First-principles data

Calculations on TaPt3S4Se4 [P3m1, no. 156] with MS1 yield a density of electronic states g(E) within roughly 0.4 eV on either side of the Fermi level of 0.179 states/eV per atom.
With DFT-PBEsol, we obtain for a (110) film of VPd2Cu (about 8 Å thick, with Li for the outermost Cu) a workfunction of 4.1 eV.
Calculations on As substituting for Se (next to 3 Pt) in HfPtS2Se2 [P3m1] (1 in 8) with SevenNet-l3i5+D3(BJ) (machine-learned potential) yield an energy of substitution of 0.2 eV.
With DFT-HSE06, we obtain for a Si dopant on a Ga site (site 2 of 3) in MgAg2Ga5 [Pbam, no. 55] (1 out of 20) an energy of substitution of 0.8 eV.
Calculations on a FrNa2Bi(0 1 0) slab [Pmmn, no. 59] (7.6-Å-thick slab) with DFT-HSE06 yield a calculated electronic band gap of 0.5 eV.
With DFT-HSE06, we obtain for Cu2AlGaO4 [P2/m, no. 10] a lattice constant a of 5.063 Å, a b-axis length of 2.916 Å, a unit cell dimension c of 5.921 Å, a calculated density of 5.703 g cm⁻³, a mean NN distance of 1.879 Å and an average nearest-neighbor distance around Ga (CN = 6) of 1.979 Å.
With rev-vdW-DF2, we obtain for the (001) surface of YAl [Cmcm] (11.0 Å film) (remark: doubtful: it includes the strain energy of another functional's geometry) a specific surface energy of 1.3 J/m².
Calculations on a NbSn2(1 0 0) slab [I4/mcm, no. 140] (10.3-Å-thick slab) with DFT-HSE06 yield a density of electronic states g(E) within roughly 0.2 eV on either side of the Fermi level of 0.592 states/eV per atom.
Calculations on a neutral Ni vacancy defect in TaNi3 [Pm-3n, no. 223] (supercell of 32 atoms, under nickel-rich conditions) with DFT-r2SCAN yield a ΔE_f of 1.3 eV.
Calculations on a Pd3Cu(0001) slab [P63/mmc, no. 194] (6.7-Å-thick slab) with DFT-HSE06 (remark: doubtful: it includes the strain energy of another functional's geometry) yield a specific surface energy of 1.2 J/m².
With DFT-PBEsol, we obtain for a neutral Ti vacancy defect in Ti2MoRu [P4/mmm, no. 123] (32 atoms per supercell) a density of electronic states g(E) within roughly 0.4 eV on either side of the Fermi level of 0.817 states/eV per atom.
Calculations on K2CoF6 [Fm-3m] with CHGNet 0.3.0 (machine-learned potential) yield a volume per atom of 16 Å³/atom.
With DFT-HSE06, we obtain for a Sb dopant on an As site in CaYNi2As2 [P-3m1, no. 164] (Sb doping level: 25%) a density of electronic states g(E) within roughly 0.4 eV on either side of the Fermi level of 0.289 states/eV per atom.
With LDA (VWN), we obtain for a 2D form of PuBr3 (plutonium tribromide) [Cmcm, no. 63] (2 monolayers) a magnetization M of 1.2 μB/atom.
Calculations on a Zr4AgZn(1 0 1) slab [P4/mmm, no. 123] (9.4-Å-thick slab) with BEEF-vdW yield a workfunction of 3.5 eV.
With SG4, we obtain for a neutral N vacancy defect (site 3 of 4) in Ga3Al3N4P2 [P3m1, no. 156] (relative to the pure elements, supercell of 36 atoms) (remark: doubtful: it includes the strain energy of another functional's geometry) a ΔE_f of 3.6 eV.